DFT (LDA) predicts that TaAu3Se4 in P-42m (remark: doubtful: it includes the strain energy of another functional's geometry) has a relative energy vs. P-43m ordering of 48.99 meV atom⁻¹.
DFT-HSE06 predicts that ZrAu3NaTe4 in Ima2 (remark: doubtful: it includes the strain energy of another functional's geometry) has a relative energy vs. P-43m ordering of 95.27 meV atom⁻¹.
DFT-r2SCAN gives Zn3HgS4 in Amm2 (Ima2 order) a relative energy vs. P-43m ordering of 8.749 meV atom⁻¹.
DFT-PBEsol gives Hg3ZnS4 in P-43m (P-42m order) a relative energy vs. P-43m ordering of 0.000 meV atom⁻¹.